Calculated properties

Q: What does DFT-r2SCAN give for Ni3Zn3Ge [R-3m]?
A: The density is 8.143 g/cm^3, the mean NN distance is 2.441 Å, the cell length a is 7.956 Å, the cell length c is 4.965 Å and the mean Ge-site bond distance (CN = 6) is 2.441 Å.

Task: estimate the DFT-PBEsol result for MgCdGe2Bi2As2 [C2].
Answer: density 6.131 g/cm^3, mean NN distance 2.579 Å, cell length a 8.670 Å, lattice constant b 11.98 Å, cell length c 5.997 Å and interaxial angle β in the conventional cell 132.4 °

Task: estimate the DFT-r2SCAN result for Hf3NbC2N2 [Pmm2, no. 25].
Answer: density 11.97 g/cm^3, mean NN distance 2.245 Å, cell length a 3.230 Å, lattice constant b 4.514 Å, cell length c 6.472 Å and mean Nb-site bond distance (CN = 6) 2.294 Å

Task: estimate the DFT-r2SCAN result for TiTe [P-6m2, no. 187].
Answer: density 6.844 g/cm^3, mean NN distance 2.795 Å, cell length a 3.676 Å, cell length c 3.639 Å and mean Ti-site bond distance (CN = 6) 2.795 Å

Q: What does DFT-r2SCAN give for Cu2IrZn [P4/mmm, no. 123]?
A: The density is 12.67 g/cm^3, the mean NN distance is 2.586 Å, the cell length a is 3.658 Å, the cell length c is 3.768 Å and the mean Cu-site bond distance (CN = 12) is 2.613 Å.

Task: estimate the DFT-r2SCAN result for CsRb2Au3Bi2 [R-3m].
Answer: density 7.673 g/cm^3, mean NN distance 3.122 Å, cell length a 6.630 Å, cell length c 22.39 Å and mean Bi-site bond distance (CN = 3) 2.753 Å

Q: What does DFT-r2SCAN give for GaAl4P5 [R3m]?
A: The density is 2.693 g/cm^3, the mean NN distance is 2.369 Å, the cell length a is 3.871 Å, the cell length c is 47.40 Å and the mean P-site bond distance (CN = 4) is 2.370 Å.

Task: estimate the DFT-r2SCAN result for BeMg3Te2S2 [Cm, no. 8].
Answer: density 3.307 g/cm^3, mean NN distance 2.414 Å, cell length a 13.96 Å, lattice constant b 4.092 Å, cell length c 7.182 Å and interaxial angle β in the conventional cell 100.9 °